Computed values

clean β-Si3N4(0001) surface, surface Si atom (bonded to 3 N, and to Ru of the adsorbate; 0.2 Å below the adsorbate-free surface's top heavy atom) beside intact adsorbed RuCp2, coverage = 0.67/nm2 by r2SCAN+rVV10 (remark: the surface is metastable, as it has a lower form; partly dissociated, with a bond stretched by over 18%) -> shortest Si–N bond length 1.72 angstrom, maximum bond distance r_max(Si–N) 1.84 angstrom, interatomic distance of the Si-Ru bond (substrate to adsorbate) 2.36 angstrom
pristine bixbyite-type In2O3(111), Si atom (bonded to 2 N and 2 C) of intact adsorbed SiMe2(NMe2)2, coverage = 0.56/nm2 by r2SCAN+rVV10 -> shortest Si–N bond length 1.81 angstrom, maximum bond distance r_max(Si–N) 1.83 angstrom, shortest Si–C bond length 1.85 angstrom, maximum bond distance r_max(Si–C) 1.88 angstrom, perpendicular height above the outermost heavy atom of the adsorbate-free substrate 2.0 angstrom